Computed values

| Formula | Space group | System | Method | Remark | Result |
|---|---|---|---|---|---|
| Rb2GeH5F | I4mm | - | HSE06 | - | computed direct gap E_g,dir 3.109 eV; Hill shear modulus 8.10 GPa; Young's modulus (Voigt–Reuss–Hill average) 20.85 GPa; elastic stiffness coefficient c11 31.31 GPa; elastic stiffness coefficient c12 11.42 GPa; elastic stiffness coefficient c13 9.98 GPa |
| perovskite iron(II) titanate | - | - | HSE06 | not the ground state | computed bandgap energy 1.6 eV |
| Al15Hf5La3O37 | Cc, no. 9 | - | r2SCAN+D3(BJ) | doubtful: the cell isn't fully relaxed | electron effective mass m* 4.29 mₑ |
| SSe7Sn3Ti | Pm, no. 6 | -2.4% (001) biaxial strain | HSE06+D3(BJ) | - | computed bandgap energy 0.0 eV |